compound & symmetry & functional & result \\
\hline
tetragonal Zn$_{4}$CdSe$_{5}$ & I$\bar{4}$m2 & r2SCAN & vibrational free energy F$_{vib}$ at T = 200 K -1 meV/atom \\
tetragonal CuPdCaAs$_{2}$ & I$\bar{4}$m2 & r2SCAN & fraction of daylight transmitted by a 10-nm-thick film 38 % \\
triclinic MnCd$_{2}$KBr$_{8}$ & P$\bar{1}$ & r2SCAN+U+rVV10 shifted to the HSE06 gap & optical absorption coefficient for vertical transitions at a wavelength of 589 nm 13 per μm \\
rhombohedral NpSc$_{3}$Na$_{4}$S$_{8}$ & R$\bar{3}$m & r2SCAN & computed band gap including spin-orbit coupling 0.38 eV \\